K2NaBr3 (I4/mmm, No. 139) / hybrid DFT (HSE06) / theoretical smallest direct gap: 5.369 eV / hole mass (harmonic mean over directions): 1.487 m_e
Au2GeSTe2 (P3m1, No. 156), on the lattice of In2GeSTe2 / r2SCAN+SOC / theoretical band gap: 0.00 eV
ZnGePAs (Cc, No. 9) / hybrid DFT (HSE06) / highest zone-centre vibration of the computed cell: 384.8 cm⁻¹
Ni2LaAlAs2 (P-3m1, No. 164) / DFT-PBEsol / volume: 16.4 Å³/atom
PdBaSiGe2 (I4mm, No. 107) / DFT (r2SCAN) / lattice constant a: 4.546 Å / lattice constant c: 10.20 Å / density: 6.570 g/cm³ / mean distance to the nearest neighbour: 2.708 Å / shortest distance from Ge to its first shell of neighbours: 2.560 Å / longest distance from Ge to its first shell of neighbours: 2.673 Å
TaTiBa2O6 (Fm-3m, No. 225) / TASK / density of states within about 0.2 eV of the Fermi level: 0.240 states/eV per atom
Ga3AlPSb3 (Cm) / mBEEF (remark: doubtful) / mean electron effective mass: 0.19 m_e
AgAuZrMg (F-43m, No. 216) / hybrid DFT (HSE06) (remark: doubtful: it includes the strain energy of another functional's geometry) / formation energy: -0.39 eV/atom